DFT results

r2SCAN+rVV10 predicts that a shorted capacitor of tetragonal (P4mm) BaTiO3 (001) between Ni-ended NiAl(001) electrodes (16 cation planes thick, ending in TiO2 below and BaO above, CsCl-type NiAl strained to fit the film, abrupt single-domain model, polarized toward the top interface, reached by spontaneous reversal from the opposite polarity, planes counted from the interface that the polarization points away from) (remark: not checked against measurements) has a density of states at the Fermi level in cation plane 13 of 0.00089 per eV per cation, a density of states at the Fermi level in cation plane 14 of 0.00026 per eV per cation, a density of states at the Fermi level in cation plane 15 of 0.013 per eV per cation and a density of states at the Fermi level in cation plane 16 of 0.025 per eV per cation.

r2SCAN+rVV10 predicts that a shorted PbTiO3-based FeCAP (P4mm phase, (001) orientation) with Pt(001) electrodes (21 cation planes thick, ending in TiO2, fcc Pt strained to fit the film, abrupt single-domain model, planes counted from the interface that the polarization points away from) (remark: not checked against measurements) has a density of states at the Fermi level in cation plane 13 of 2.4e-06 per eV per cation, a density of states at the Fermi level in cation plane 14 of 7.5e-07 per eV per cation, a density of states at the Fermi level in cation plane 15 of 4.5e-05 per eV per cation, a density of states at the Fermi level in cation plane 16 of 1.3e-05 per eV per cation, a density of states at the Fermi level in cation plane 17 of 0.00086 per eV per cation and a density of states at the Fermi level in cation plane 18 of 0.00073 per eV per cation.

r2SCAN+rVV10 gives a shorted capacitor of tetragonal (P4mm) BaTiO3 (001) between RuO2-ended SrRuO3(001) electrodes (13 cation planes thick, ending in BaO, cubic perovskite SrRuO3 strained to fit the film, abrupt single-domain model, planes counted from the interface that the polarization points away from) (remark: not checked against measurements) a density of states at the Fermi level in cation plane 13 of 0.024 per eV per cation.

r2SCAN+rVV10 predicts that t-PbTiO3(001) (space group P4mm) between TiN(001) electrodes in short circuit (17 cation planes thick, ending in PbO, rock-salt TiN strained to fit the film, abrupt single-domain model, planes counted from the interface that the polarization points away from) (remark: not checked against measurements; the electrode is strained by up to 8.1%) has a density of states at the Fermi level in cation plane 13 of 0.0048 per eV per cation, a density of states at the Fermi level in cation plane 14 of 0.32 per eV per cation, a density of states at the Fermi level in cation plane 15 of 0.033 per eV per cation, a density of states at the Fermi level in cation plane 16 of 0.56 per eV per cation and a density of states at the Fermi level in cation plane 17 of 0.37 per eV per cation.

r2SCAN+rVV10 predicts that a shorted capacitor of tetragonal (P4mm) KNbO3 (001) between Pd(001) electrodes (17 cation planes thick, ending in KO, fcc Pd strained to fit the film, abrupt single-domain model, planes counted from the interface that the polarization points away from) (remark: not checked against measurements) has a density of states at the Fermi level in cation plane 13 of 6.3e-06 per eV per cation, a density of states at the Fermi level in cation plane 14 of 0.0041 per eV per cation, a density of states at the Fermi level in cation plane 15 of 0.00016 per eV per cation, a density of states at the Fermi level in cation plane 16 of 0.050 per eV per cation and a density of states at the Fermi level in cation plane 17 of 0.013 per eV per cation.

r2SCAN+rVV10 predicts that a tetragonal KNbO3(001) film (space group P4mm) between two short-circuited NiO2-terminated LaNiO3(001) electrodes (17 cation planes thick, ending in KO, cubic perovskite LaNiO3 strained to fit the film, abrupt single-domain model, planes counted from the interface that the polarization points away from) (remark: not checked against measurements) has a density of states at the Fermi level in cation plane 13 of 1.7e-05 per eV per cation, a density of states at the Fermi level in cation plane 14 of 0.0042 per eV per cation, a density of states at the Fermi level in cation plane 15 of 0.00015 per eV per cation, a density of states at the Fermi level in cation plane 16 of 0.035 per eV per cation and a density of states at the Fermi level in cation plane 17 of 0.0036 per eV per cation.

r2SCAN+rVV10 gives a shorted BaTiO3-based FeCAP (P4mm phase, (001) orientation) with Ag(001) electrodes (17 cation planes thick, ending in BaO, fcc Ag strained to fit the film, abrupt single-domain model, planes counted from the interface that the polarization points away from) (remark: not checked against measurements) a density of states at the Fermi level in cation plane 13 of 1.9e-06 per eV per cation, a density of states at the Fermi level in cation plane 14 of 0.00036 per eV per cation, a density of states at the Fermi level in cation plane 15 of 8.1e-05 per eV per cation, a density of states at the Fermi level in cation plane 16 of 0.0068 per eV per cation and a density of states at the Fermi level in cation plane 17 of 0.011 per eV per cation.

r2SCAN+rVV10 predicts that t-BaTiO3(001) (space group P4mm) between TiN(001) electrodes in short circuit (16 cation planes thick, ending in TiO2 below and BaO above, rock-salt TiN strained to fit the film, abrupt single-domain model, polarized away from the top interface, planes counted from the interface that the polarization points away from) (remark: not checked against measurements; the electrode is strained by up to 6.1%) has a density of states at the Fermi level in cation plane 13 of 0.0082 per eV per cation, a density of states at the Fermi level in cation plane 14 of 0.66 per eV per cation, a density of states at the Fermi level in cation plane 15 of 0.0073 per eV per cation and a density of states at the Fermi level in cation plane 16 of 0.33 per eV per cation.

r2SCAN+rVV10 gives a shorted capacitor of tetragonal (P4mm) BaTiO3 (001) between Co-ended CoAl(001) electrodes (17 cation planes thick, ending in BaO, CsCl-type CoAl strained to fit the film, abrupt single-domain model, planes counted from the interface that the polarization points away from) (remark: not checked against measurements) a density of states at the Fermi level in cation plane 13 of 0.00037 per eV per cation, a density of states at the Fermi level in cation plane 14 of 0.049 per eV per cation, a density of states at the Fermi level in cation plane 15 of 0.0023 per eV per cation, a density of states at the Fermi level in cation plane 16 of 0.25 per eV per cation and a density of states at the Fermi level in cation plane 17 of 0.047 per eV per cation.

r2SCAN+rVV10 gives a shorted capacitor of tetragonal (P4mm) PbTiO3 (001) between RuO2-ended SrRuO3(001) electrodes (17 cation planes thick, ending in PbO, at -3% biaxial strain, cubic perovskite SrRuO3 strained to fit the film, abrupt single-domain model, planes counted from the interface that the polarization points away from) (remark: not checked against measurements) a density of states at the Fermi level in cation plane 13 of 0.00017 per eV per cation, a density of states at the Fermi level in cation plane 14 of 0.0042 per eV per cation, a density of states at the Fermi level in cation plane 15 of 0.0044 per eV per cation, a density of states at the Fermi level in cation plane 16 of 0.27 per eV per cation and a density of states at the Fermi level in cation plane 17 of 0.13 per eV per cation.

r2SCAN+rVV10 predicts that a shorted capacitor of wurtzite Al0.67Sc0.33N (0001) between Al(111) electrodes (16 cation planes thick, ordered alloy with zigzag chains of the rarer cation, fcc Al strained to fit the film, abrupt single-domain model, planes counted from the interface that the polarization points away from) (remark: not checked against measurements; an electrode reconstructed) has a density of states at the Fermi level in cation plane 13 of 0.00019 per eV per cation, a density of states at the Fermi level in cation plane 14 of 0.0012 per eV per cation, a density of states at the Fermi level in cation plane 15 of 0.0083 per eV per cation and a density of states at the Fermi level in cation plane 16 of 0.068 per eV per cation.

r2SCAN+rVV10 gives a shorted capacitor of tetragonal (P4mm) BaTiO3 (001) between Pt(001) electrodes (17 cation planes thick, ending in BaO, at -2% biaxial strain, fcc Pt strained to fit the film, abrupt single-domain model, planes counted from the interface that the polarization points away from) (remark: not checked against measurements) a density of states at the Fermi level in cation plane 13 of 1.2e-06 per eV per cation, a density of states at the Fermi level in cation plane 14 of 0.00032 per eV per cation, a density of states at the Fermi level in cation plane 15 of 0.00012 per eV per cation, a density of states at the Fermi level in cation plane 16 of 0.0058 per eV per cation and a density of states at the Fermi level in cation plane 17 of 0.019 per eV per cation.

r2SCAN+rVV10 predicts that a shorted BaTiO3-based FeCAP (P4mm phase, (001) orientation) with Pd(001) electrodes (16 cation planes thick, ending in TiO2 below and BaO above, fcc Pd strained to fit the film, abrupt single-domain model, polarized toward the top interface, reached by spontaneous reversal from the opposite polarity, planes counted from the interface that the polarization points away from) (remark: not checked against measurements) has a density of states at the Fermi level in cation plane 13 of 0.00049 per eV per cation, a density of states at the Fermi level in cation plane 14 of 0.00012 per eV per cation, a density of states at the Fermi level in cation plane 15 of 0.011 per eV per cation and a density of states at the Fermi level in cation plane 16 of 0.018 per eV per cation.